DFT results

With transition-state theory with Eckart tunneling on ωB97M-V//ωB97X-D3(BJ), we obtain for the gas-phase oxidative addition RhCl(PF3) + CH4 → RhH(CH3)Cl(PF3) (remark: this method missed its lab check on rates; needs a change of spin, so may be far slower; may be far slower at low pressure) a log10 of the high-pressure-limit rate constant (cm³ molecule⁻¹ s⁻¹) for the singlet pathway at 100 °C of -15.2, a log10 of the high-pressure-limit rate constant (cm³ molecule⁻¹ s⁻¹) for the singlet pathway at 200 °C of -14.8, a log10 of the high-pressure-limit rate constant (cm³ molecule⁻¹ s⁻¹) for the singlet pathway at 300 °C of -14.4 and a log10 of the high-pressure-limit rate constant (cm³ molecule⁻¹ s⁻¹) for the singlet pathway at 400 °C of -14.1.
With transition-state theory with Eckart tunneling on ωB97M-V//ωB97X-D3(BJ), we obtain for the gas-phase silylation TiF4 + SiHCl3 → Ti(SiCl3)F3 + HF (remark: not checked against measurements) a log₁₀ of the second-order rate constant (cm³ molecule⁻¹ s⁻¹) in the infinite-pressure limit at 100 °C of -45.2, a log₁₀ of the second-order rate constant (cm³ molecule⁻¹ s⁻¹) in the infinite-pressure limit at 200 °C of -38.7, a log₁₀ of the second-order rate constant (cm³ molecule⁻¹ s⁻¹) in the infinite-pressure limit at 300 °C of -34.4 and a log₁₀ of the second-order rate constant (cm³ molecule⁻¹ s⁻¹) in the infinite-pressure limit at 400 °C of -31.3.
With transition-state theory with Eckart tunneling on PW6B95-D3(BJ)//ωB97X-D3(BJ), we obtain for the gas-phase protolysis Ir(EtCp)(chd) + CH3OH → Ir(CH3O)(chd) + EtCpH (EtCpH: 1-ethylcyclopentadiene, chd: 1,3-cyclohexadiene) (remark: the same calculation in ωB97M-V missed its lab check on rates; part of the path wasn't followed, so the barrier may be higher) a log₁₀ of the second-order rate constant (cm³ molecule⁻¹ s⁻¹) in the infinite-pressure limit at 100 °C of -35.9, a log₁₀ of the second-order rate constant (cm³ molecule⁻¹ s⁻¹) in the infinite-pressure limit at 200 °C of -31.4, a log₁₀ of the second-order rate constant (cm³ molecule⁻¹ s⁻¹) in the infinite-pressure limit at 300 °C of -28.5 and a log₁₀ of the second-order rate constant (cm³ molecule⁻¹ s⁻¹) in the infinite-pressure limit at 400 °C of -26.4.
With transition-state theory with Eckart tunneling on r2SCAN-D4//ωB97X-D3(BJ), we obtain for the gas-phase ligand exchange Pt(MeCp)(CH3)3 + Zn(C2H5)2 → Pt(C2H5)(MeCp)(CH3)2 + Zn(C2H5)(CH3) (remark: not checked against measurements; a far lower saddle may exist; another path may be far faster) a log₁₀ of the second-order rate constant (cm³ molecule⁻¹ s⁻¹) in the infinite-pressure limit at 100 °C of -38.5, a log₁₀ of the second-order rate constant (cm³ molecule⁻¹ s⁻¹) in the infinite-pressure limit at 200 °C of -34.0, a log₁₀ of the second-order rate constant (cm³ molecule⁻¹ s⁻¹) in the infinite-pressure limit at 300 °C of -31.0 and a log₁₀ of the second-order rate constant (cm³ molecule⁻¹ s⁻¹) in the infinite-pressure limit at 400 °C of -28.8.
With transition-state theory with Eckart tunneling on PBE0-D3(BJ)//ωB97X-D3(BJ), we obtain for the gas-phase abstraction ZrF4 + CH3 → ZrF3 + CH3F (remark: not checked against measurements) a log₁₀ of the second-order rate constant (cm³ molecule⁻¹ s⁻¹) in the infinite-pressure limit at 100 °C of -37.9, a log₁₀ of the second-order rate constant (cm³ molecule⁻¹ s⁻¹) in the infinite-pressure limit at 200 °C of -32.4, a log₁₀ of the second-order rate constant (cm³ molecule⁻¹ s⁻¹) in the infinite-pressure limit at 300 °C of -28.8 and a log₁₀ of the second-order rate constant (cm³ molecule⁻¹ s⁻¹) in the infinite-pressure limit at 400 °C of -26.3.
Calculations on the gas-phase protolysis IrCp(CO)2 + N2H4 → Ir(NH2NH)(CO)2 + CpH with transition-state theory with Eckart tunneling on PBE0-D3(BJ)//ωB97X-D3(BJ) (remark: the same calculation in ωB97M-V missed its lab check on rates) yield a log₁₀ of the second-order rate constant (cm³ molecule⁻¹ s⁻¹) in the infinite-pressure limit at 100 °C of -28.6, a log₁₀ of the second-order rate constant (cm³ molecule⁻¹ s⁻¹) in the infinite-pressure limit at 200 °C of -25.6, a log₁₀ of the second-order rate constant (cm³ molecule⁻¹ s⁻¹) in the infinite-pressure limit at 300 °C of -23.7 and a log₁₀ of the second-order rate constant (cm³ molecule⁻¹ s⁻¹) in the infinite-pressure limit at 400 °C of -22.3.
Calculations on the gas-phase protolysis SiH4 + HI → SiH3I + H2 with transition-state theory with Eckart tunneling on ωB97M-V//ωB97X-D3(BJ) (remark: this method missed its lab check on rates) yield a log₁₀ of the second-order rate constant (cm³ molecule⁻¹ s⁻¹) in the infinite-pressure limit at 100 °C of -34.5, a log₁₀ of the second-order rate constant (cm³ molecule⁻¹ s⁻¹) in the infinite-pressure limit at 200 °C of -29.7, a log₁₀ of the second-order rate constant (cm³ molecule⁻¹ s⁻¹) in the infinite-pressure limit at 300 °C of -26.5 and a log₁₀ of the second-order rate constant (cm³ molecule⁻¹ s⁻¹) in the infinite-pressure limit at 400 °C of -24.2.
Calculations on the gas-phase reaction ScCl3 + HCOOH → Sc(HCOO)Cl2 + HCl with transition-state theory with Eckart tunneling on CCSD(T)//ωB97X-D3(BJ) (remark: the same calculation in ωB97M-V missed its lab check on rates; in ωB97M-V at 300 °C it's limited by collisions, so only an upper bound; overstated, as the saddle lies below the reactants; its basis overbinds saddles with such heavy atoms, so the barrier is probably too low) yield a log₁₀ of the second-order rate constant (cm³ molecule⁻¹ s⁻¹) in the infinite-pressure limit at 100 °C of -9.4, a log₁₀ of the second-order rate constant (cm³ molecule⁻¹ s⁻¹) in the infinite-pressure limit at 200 °C of -9.4, a log₁₀ of the second-order rate constant (cm³ molecule⁻¹ s⁻¹) in the infinite-pressure limit at 300 °C of -9.3 and a log₁₀ of the second-order rate constant (cm³ molecule⁻¹ s⁻¹) in the infinite-pressure limit at 400 °C of -9.4.
Calculations on the gas-phase reaction SnCl4 + N2H4 → Sn(NH2NH)Cl3 + HCl with transition-state theory with Eckart tunneling on PBE0-D3(BJ)//ωB97X-D3(BJ) (remark: the same calculation in ωB97M-V missed its lab check on rates) yield a log₁₀ of the second-order rate constant (cm³ molecule⁻¹ s⁻¹) in the infinite-pressure limit at 100 °C of -19.9, a log₁₀ of the second-order rate constant (cm³ molecule⁻¹ s⁻¹) in the infinite-pressure limit at 200 °C of -18.6, a log₁₀ of the second-order rate constant (cm³ molecule⁻¹ s⁻¹) in the infinite-pressure limit at 300 °C of -17.7 and a log₁₀ of the second-order rate constant (cm³ molecule⁻¹ s⁻¹) in the infinite-pressure limit at 400 °C of -17.1.
Calculations on the gas-phase reaction H2O + SiF(OSiH3)3 → HF + Si(OH)(OSiH3)3 (second reactant: a molecular model of a fluoride; surface modeled: silica) with transition-state theory with Eckart tunneling on PW6B95-D3(BJ)//ωB97X-D3(BJ) (remark: not checked against measurements) yield a log₁₀ of the second-order rate constant (cm³ molecule⁻¹ s⁻¹) in the infinite-pressure limit at 100 °C of -29.4, a log₁₀ of the second-order rate constant (cm³ molecule⁻¹ s⁻¹) in the infinite-pressure limit at 200 °C of -26.2, a log₁₀ of the second-order rate constant (cm³ molecule⁻¹ s⁻¹) in the infinite-pressure limit at 300 °C of -24.0 and a log₁₀ of the second-order rate constant (cm³ molecule⁻¹ s⁻¹) in the infinite-pressure limit at 400 °C of -22.4.
Calculations on Si(OCH3)4 + Si2H6 → SiH(OCH3)3 + CH3OSiH2SiH3 (gas-phase ligand exchange) with transition-state theory with Eckart tunneling on PBE0-D3(BJ)//ωB97X-D3(BJ) (remark: not checked against measurements) yield a log₁₀ of the second-order rate constant (cm³ molecule⁻¹ s⁻¹) in the infinite-pressure limit at 100 °C of -30.2, a log₁₀ of the second-order rate constant (cm³ molecule⁻¹ s⁻¹) in the infinite-pressure limit at 200 °C of -27.0, a log₁₀ of the second-order rate constant (cm³ molecule⁻¹ s⁻¹) in the infinite-pressure limit at 300 °C of -24.9 and a log₁₀ of the second-order rate constant (cm³ molecule⁻¹ s⁻¹) in the infinite-pressure limit at 400 °C of -23.4.
Calculations on the gas-phase reaction WOCl4 + CH3OH → WO(CH3O)Cl3 + HCl with transition-state theory with Eckart tunneling on PW6B95-D3(BJ)//ωB97X-D3(BJ) (remark: the same calculation in ωB97M-V missed its lab check on rates) yield a log₁₀ of the second-order rate constant (cm³ molecule⁻¹ s⁻¹) in the infinite-pressure limit at 100 °C of -14.7, a log₁₀ of the second-order rate constant (cm³ molecule⁻¹ s⁻¹) in the infinite-pressure limit at 200 °C of -14.5, a log₁₀ of the second-order rate constant (cm³ molecule⁻¹ s⁻¹) in the infinite-pressure limit at 300 °C of -14.4 and a log₁₀ of the second-order rate constant (cm³ molecule⁻¹ s⁻¹) in the infinite-pressure limit at 400 °C of -14.3.